| Crystal | Symmetry | System | Method | Remark | Result |
|---|---|---|---|---|---|
| monoclinic ZrO2 | - | missing O atom, 3-coordinate O site, mean O–Zr bond length 2.09 Å, spin-only moments 0 μB (charge +2) and 1 μB (charge +1) | DD-r2SCAN | such barriers missed their lab check, and real ones can be far lower | Marcus capture barrier (electron capture at charge +2) 0.15 eV |
| self-adatom on the (110) surface of face-centered cubic aluminum | - | unreconstructed | RPBE | not checked against measurements; this ideal face wouldn't be stable in equilibrium | formation energy (against the bulk) 0.00 eV |
| MoSi2 | - | (1 1 -1) face, C11b structure, unreconstructed, vicinal to (110), lowest-energy edge termination in PBEsol at midway chemical potentials, whose least coordinated atom is Si with 5 neighbours, with 1 more Si atom per period than the crystal and its terraces would have | LDA on rescaled PBEsol geometries | not checked against measurements | surface energy (chemical potentials midway between the pure elements' limits) 2.5 J/m² |
| gas-phase dissociation MoO2(NEt2)⁺ → MoO2⁺ + NEt2 | - | - | ωB97M-V//ωB97X-D3(BJ) | not checked against measurements | dissociation energy at 0 K 4.52 eV |
| 6-atom tungsten cluster supported on β-Si3N4(10-10) bearing 4.5 NH2 and 4.5 NH per square nanometre | - | minimum-energy piled-up or vertical arrangement | r2SCAN+rVV10 | - | shortest W-W distance within the cluster 2.34 Å; shortest distance to a surface N atom 2.26 Å; net Bader charge on the cluster 0.20 e; net Hirshfeld spin moment on the cluster 0.0 μB; adhesion energy against the free cluster frozen in this shape (positive if bound) 5.55 eV |
| reaction Ru(chd)(CO)3* → Ru(cyclo[CH2CHCHCHCHCH])(CO)3* + H* on Ru(0001) precovered with 10.1 O per nm² | - | 1.59 nm² cell, chd: 1,3-cyclohexadiene | harmonic transition-state theory on r2SCAN+rVV10//rev-vdW-DF2 | the same calculation in rev-vdW-DF2 missed its lab check on clean surfaces' barriers | log10 of the forward rate constant in s⁻¹ (200 °C) -2.4; log10 of the forward rate constant in s⁻¹ (300 °C) 1.0; log10 of the forward rate constant in s⁻¹ (400 °C) 3.4; log10 of the backward rate constant in s⁻¹ (300 °C, per site at unit coverages) 1.3; log10 of the reaction probability per collision from the gas (300 °C, if the layer doesn't block it) -0.4 |
| an isolated pair of neutral N and Cl atoms | - | lowest electronic state found, spin-unrestricted | scalar-relativistic Hartree-Fock | unlike r2SCAN's | net number of unpaired spins (0.1 Å apart) 4; net number of unpaired spins (0.15 Å apart) 2 |
| InGaZnO4 (amorphous, low density, 5.53 g/cm³) | - | Ga atom (bonded to 4 O at 1.80 to 1.86 Å), defect-free quenched configuration #1 | LAK on r2SCAN geometries | such values missed their lab check; a learned potential made the glass | quadrupole coupling C_Q of ⁷¹Ga -16.9 MHz |
| the reaction AlCpCl2* → AlCl2* + (Cp)* on Al/Sc-terminated Al3Sc(111) | - | - | optB88-vdW//rev-vdW-DF2 | this method puts whole depositions too far uphill | reaction energy (each species adsorbed separately) -0.59 eV |
| W | Im-3m | [001] step on the (110) surface, obtained from the unreconstructed stepped (750) surface with single-layer steps and 13.4 Å terraces | PBEsol | the same calculation in r2SCAN+rVV10 missed its lab check | step formation energy per period 934 meV; step formation energy per length 295.9 meV/Å |
| amorphous Al2O3 film surface with an areal OH density of 7.2/nm² | - | reaction O-H* + SiMe2(nOct)(NMe2) → O-SiMe2(nOct)* + HNMe2 (SiMe2(nOct)(NMe2) = (dimethylamino)dimethyl(octyl)silane), in-plane cell area 2.22 nm², pressure of the gas 10 Pa | transition-state theory on HSE06-D3(BJ)//r2SCAN+rVV10 | not checked against measurements; one patch of a glass that a learned potential made; the slab has a lower form | Arrhenius activation energy of desorption of the gaseous product (250 °C) 0.40 eV; log10 of the rate constant of desorption of the gaseous product in s⁻¹ (250 °C) 12.3 |
| gas-phase reaction Nb((CH3)3CN)(N(CH3)2)3 + NH3 → Nb((CH3)3CNH)(N(CH3)2)3(NH2) | - | - | PBE0-D3(BJ)//ωB97X-D3(BJ) | not checked against measurements | reaction enthalpy at 298 K -11.3 kJ/mol |
| α-cristobalite SiO2(101) with 4.9 × 10¹⁴ F atoms per cm² | - | ligand transfer F* + BBr3 → Br* + BFBr2, which hands Br to a top Si atom (originally bonded to 3 O and 1 F), simulation cell with a 1.63 nm² cross-section parallel to the surface | RPBE//r2SCAN+rVV10 | r2SCAN+rVV10 missed its lab check on barriers | activation barrier (from the adsorbed state) 1.54 eV; transition-state energy (relative to the separated reactants) 1.81 eV; reverse barrier (from the adsorbed products) 1.62 eV; overall barrier (largest rise from any state to a later one, desorption included) 1.81 eV |
| deprotonation of [Si(C6H6O7)(OH)2(H2O)] to [Si(C6H6O7)(OH)3]⁻ and H⁺ in aqueous solution | - | ligand, in any protonation state: citrate | ωB97M-V/SMD//B3LYP-D4 with 12 explicit outer waters plus a DLPNO-CCSD(T) correction found without them | the same calculation in ωB97M-V/SMD missed its lab check; the method's mean absolute error on like measurements is 1.9 log units | pKa at 25 °C 5.4 |
| the gas-phase dissociative electron attachment e⁻ + SiClBr → SiBr + Cl⁻ | - | - | B2GP-PLYP-D3(BJ)//ωB97X-D3(BJ) | not checked against measurements | thermochemical threshold energy at 0 K 0.82 eV |
| amorphous SiO2 with an amorphous Y2O3 overlayer | - | mean line of the regular Si atoms inside the amorphous SiO2 in a stack | PBEsol on HSE06 geometries | one small model of the interface; the frozen core made Si's shifts 12% too large in test molecules | standard deviation over atoms of the initial-state Si 2p shift 0.16 eV |